DFT results

## V_O + 2 H near the a-HfO2/a-InGa3Zn2O8 interface, at a depth of 0.7 Å in amorphous InGa3Zn2O8 from interface 1
HISS results
remark: one site in one model; the passivant doesn't stay bonded at the defect; not checked against measurements
binding energy (positive if bound) relative to 2 free H atoms (Fermi level at the CBM of amorphous InGa3Zn2O8): 5.03 eV

## (V_O + 2H) defect near the interface of orthorhombic Hf0.5Zr0.5O2(100) on an amorphous SiO2 layer, at a depth of 1.9 Å in amorphous SiO2 from interface 1
DFT (r2SCAN) results
remark: one site in one model; not checked against measurements
binding energy (positive if bound) relative to 2 free H atoms (charge +1 before and after): 5.11 eV
binding energy (positive if bound) relative to 2 free H atoms (Fermi level at the CBM of orthorhombic Hf0.5Zr0.5O2): 5.70 eV